Simulation summary

MoSTe [Cm, No. 8]
functional: rVV10
remark: doubtful
me*: 0.76 m_e

2H-MoTe2 [P63/mmc], sheet, 3 layers
functional: rev-vdW-DF2
me*: 0.53 m_e

CsRbZrCl6 [F-43m, No. 216]
functional: r2SCAN
remark: doubtful
me*: 2.22 m_e

ZnSiN2 [R3m, No. 160]
functional: PBE
me*: 0.20 m_e

LaLu2YO6 [Pm, No. 6]
functional: r2SCAN
remark: doubtful
me*: 0.68 m_e

YScAl2N4 [Cmmm, No. 65]
functional: TPSS
me*: 0.25 m_e

Ga2TeSe [Cm, No. 8]
functional: PBE+D3(BJ)
me*: 0.23 m_e

As3N5 [Imm2, No. 44]
functional: optB88-vdW
me*: 0.23 m_e